Q: What does rev-vdW-DF2 give for the reaction Co(tmeda)Cl2* → Co(tmeda)Cl* + Cl* on Co/Si-terminated CoSi(100) precovered with 10.2 H per nm² (1.56 nm² cell, tmeda: tetramethylethylenediamine)?
A: The Co-Cl distance in the transition state (breaking bond) is 3.03 Å, the magnitude of the transition state's imaginary frequency (rigid slab) is 67 cm-1, the net Bader charge on the adsorbate in the transition state is -0.34 e and the zero-point correction to the forward barrier is -0.04 eV.